{"compound": "low-density amorphous InGaZnO4 (5.53 g/cm³)", "system": "H atom (neighbours Ga at 1.63 Å (which has 3 O), Zn at 1.77 Å (4 O); nearest O at 2.59 and 2.61 Å) at an O vacancy holding one H (charge +1; as H on metal; the missing O was bonded to 1 In, 1 Ga and 1 Zn; nearest metals Ga at 1.7 Å, Zn at 2.0 Å, In at 2.3 Å, Ga at 2.8 Å and Ga at 3.3 Å)", "method": "LAK on r2SCAN geometries", "remark": "such values missed their lab check, which had only other elements; a learned potential made the glass; includes a lasting rearrangement of the glass", "²H QCC (C_Q) [MHz]": 0.071, "EFG tensor asymmetry": 0.33}